First-principles data

crystal, case, functional, remark, result
clean Mo(110), "C atom (bonded to 2 F and C, and to Mo of the surface) of intact adsorbed hexafluorobutadiene, coverage 0.89 per nm²", PBEsol ΔSCF on r2SCAN+rVV10 geometries, "its lab check passed, but had no case like this; at best metastable, as a reacted form is lower", carbon 1s electron binding energy below the Fermi level after calibration against a single experimental peak 287.59 eV
isolated neutral C–K atom pair, "lowest electronic state found, head-on collision, by centre-of-mass energy", scalar-relativistic ωB97M-V, not checked against measurements, distance of closest approach at 1000 eV 0.3175 angstrom; distance of closest approach at 3000 eV 0.1883 angstrom